When a neutral In vacancy in InGa3N4 in Amm2 (under -0.5% of biaxial strain in the (010) plane ({110} on the underlying cubic axes), 32-atom cell, from the pure elements) is calculated with MACE-MPA-0 (machine-learned potential), the formation energy E_f is 5.0 eV.

When V_O (q = 0) (site 2 of 4) in K3Ta2NbO9 in P4/mmm (30-atom simulation cell, with respect to the elemental phases) is calculated with r2SCAN meta-GGA (remark: doubtful: it includes the strain energy of another functional's geometry), the formation energy E_f is 6.0 eV.

We ran DFT-LDA on Al_Ir (q = 0) in Ir3Al in Pm-3m (supercell size: 32 atoms, chemical potential limit: Ir-rich) (remark: doubtful: it includes the strain energy of another functional's geometry) and found that its formation energy E_f is 0.3 eV.

We ran SevenNet-l3i5 (machine-learned potential) on a neutral O vacancy (site 4 of 4) in Ge3SiO8 in P2/m (48-atom cell, from the pure elements) and found that its formation energy E_f is 4.1 eV.

We ran revPBE+D3(BJ) on a neutral S vacancy in SnOS in P213 (24-atom cell, from the pure elements) (remark: doubtful: it includes the strain energy of another functional's geometry) and found that its formation energy E_f is 1.8 eV.

We ran DFT (PBEsol) on V_Si (q = 0) (next to 2 Ge and 2 Si) in SiGe in I-4m2 (supercell size: 30 atoms, chemical potential limit: Si-rich) and found that its formation energy E_f is 3.0 eV.

We ran MACE-MPA-0 (machine-learned potential) on Al_Ga (q = 0) in GaAl4N5 in R3m (40-atom simulation cell, with respect to the elemental phases) and found that its formation energy E_f is -1.9 eV.

When V_Ti (q = 0) in Ti2NbAl9 in C2/m (36-atom simulation cell, with respect to the elemental phases) is calculated with r2SCAN meta-GGA, the formation energy E_f is 2.6 eV.

We ran DFT (PBE) on a neutral Li interstitial in NaLiNb2O6 in R3 (40-atom cell, from the pure elements) (remark: doubtful: it includes the strain energy of another functional's geometry) and found that its formation energy E_f is -0.5 eV.

When a neutral S vacancy (site 1 of 4) in MgZn3S4 in P3m1 (32-atom cell, from the pure elements) is calculated with DFT (PBEsol) (remark: doubtful: it includes the strain energy of another functional's geometry), the formation energy E_f is 4.1 eV.

When Ga_Al (q = 0) (next to 2 As and 2 P) in GaAl3PSbAs2 in Amm2 (32-atom simulation cell, with respect to the elemental phases) is calculated with DFT (PBE), the formation energy E_f is 0.4 eV.

We ran PET-OMAD-S (machine-learned potential) on V_Al (q = 0) in Na2Al2SiGe in P4mm (24-atom simulation cell, with respect to the elemental phases) and found that its formation energy E_f is 1.5 eV.

We ran MACE-MPA-0 (machine-learned potential) on Ta_Nb (q = 0) in Ta3Nb2C5 in C2/m (30-atom simulation cell, with respect to the elemental phases) and found that its formation energy E_f is -0.2 eV.

We ran DFT (PBE) on C_i (q = 0) in MoN in P63/mmc (supercell size: 32 atoms, chemical potential limit: Mo-rich) (remark: doubtful: it includes the strain energy of another functional's geometry) and found that its formation energy E_f is 4.1 eV.

We ran MACE-MPA-0 (machine-learned potential) on V_Cu (q = 0) (12-fold site) in cuprostibite (Cu2Sb) (supercell size: 24 atoms, chemical potential limit: Sb-rich) and found that its formation energy E_f is 0.4 eV.

When V_K (q = 0) (5-fold site) in K4PtNiH4 in P4/mmm (30-atom simulation cell, with respect to the elemental phases) is calculated with MACE-MPA-0 (machine-learned potential), the formation energy E_f is 0.6 eV.